First-principles data

MgZrO<sub>3</sub> (R-3c, no. 167) by r2SCAN (remark: without LO-TO splitting) -> highest zone-center phonon 750 cm⁻¹
YScO<sub>2</sub>S (P4mm, no. 99) by r2SCAN -> volume 17.1 Å³ per atom
YHfZn<sub>4</sub> (P4/mmm, no. 123) by WC -> volume 16.9 Å³ per atom
Sn<sub>2</sub>SiS<sub>2</sub>Se<sub>4</sub> (P3m1, no. 156), under 2 GPa by rVV10 -> lowest optical phonon at the zone centre (negative if imaginary) 25.89 cm⁻¹
Sn<sub>5</sub>Se<sub>4</sub>Te (Immm, no. 71) by PET-OMat-S (machine-learned potential) -> lowest optical phonon at the zone centre (negative if imaginary) -48.47 cm⁻¹
Ba<sub>2</sub>SrCaO<sub>4</sub> (P2/m, no. 10) by PET-MAD-S 1.6+D3(BJ) (machine-learned potential) -> bulk modulus 85 GPa
CrRe<sub>3</sub>Fe<sub>2</sub>Al<sub>2</sub> (Fmmm, no. 69) by SevenNet-0 (machine-learned potential) (remark: doubtful: it relaxed to a cell whose proportions differ from the given one's by over 8%) -> volume 13.4 Å³ per atom
BaCaAg<sub>4</sub>Si<sub>4</sub> (Cmmm, no. 65) by r2SCAN -> formation energy -0.26 eV per atom
In<sub>2</sub>GaAlSb<sub>3</sub>As (P1, no. 1) by r2SCAN-L -> electron effective mass 0.03 electron masses
Pb<sub>2</sub>HfZrO<sub>6</sub> (P1, no. 1) by PBEsol -> hole mass (harmonic mean over directions) 0.798 m_e, highest zone-centre vibration of the computed cell 771.6 cm⁻¹
rock salt CdSe, under 1 GPa by HSE06 (remark: doubtful) -> calculated smallest direct gap 1.898 eV; vs observed: CdSe (P63mc) at ambient pressure: band gap 1.74 eV (300 K)
CdSn3Se4 (P4/mmm) by PBEsol -> formation energy -0.44 eV per atom
ScTiZr6Cu4 (I4mm), +1.2% biaxial strain in the (001) plane by HSE06 -> density of states within about 0.4 eV of the Fermi level 0.481 states/eV per atom, energy relative to the unstrained cell 2.562 meV/atom, mean in-plane stress, positive in tension 1.769 GPa
SrCaBiSbO<sub>6</sub> (R3, no. 146) by HSE06 (remark: doubtful: it includes the strain energy of another functional's geometry) -> energy of mixing from Ca2BiSbO6 and Sr2BiSbO6 in the R3 structure 12.52 meV/atom
MgCd3S4 (P3m1), -1.5% uniaxial strain along [0001] by r2SCAN -> volume 24.6 Å³ per atom
Ba5CaSr2Ta4O18 (P-6) by PBEsol -> volume 16.1 Å³ per atom